Crystal; Symmetry; System; observed; Theory; Remark; Result
tetragonal Pd₃Cu₂; I4/mmm; -; -; r²SCAN; -; average volume per atom 14 Å^3/atom
hexagonal MgFe₆P₄; P6̄m2; neutral point defect Oᵢ, 33-atom simulation cell; -; PBEsol; -; "spin polarization near the Fermi level -1.95 %; largest on-site spin moment 0.127 μB"
tetragonal BaIn₄Ge₂; P4₂/mnm; -; -; r²SCAN; -; density of states within about 0.4 eV of the Fermi energy 0.450 states/eV per atom
tetragonal MnPd₆In; P4/mmm; neutral point defect V_Mn, supercell size: 32 atoms, reference: pure elements; -; r²SCAN; -; E_f 3.0 eV
monoclinic Mo₂WVSe₅Te₃; Pm; -; -; PET-MAD-S 1.6 (machine-learned potential); doubtful: it includes the strain energy of another functional's geometry; formation energy per atom -0.6 eV atom⁻¹
triclinic SrBiAsO₅; P1̄; point defect Cl_O (site 5 of 5), site fraction 1/30; -; TPSSh; -; "calculated HOMO-LUMO gap 1.592 eV; total spin magnetic moment of the cell 1 μB; largest on-site spin moment 0.255 μB"
ilmenite CdSnO₃; R3̄; point defect In_Cd, site fraction 1/8; undoped CdSnO3 (ilmenite, R-3): band gap 3.07 eV; HSE06; -; "calculated maximum gap around the Fermi energy 2.433 eV; calculated HOMO-LUMO gap 0.000 eV"
rhombohedral KScS₂; R3̄m; -; -; r²SCAN+D3(BJ)-ATM; -; "calculated maximum gap around the Fermi energy 2.106 eV; calculated HOMO-LUMO gap 2.106 eV"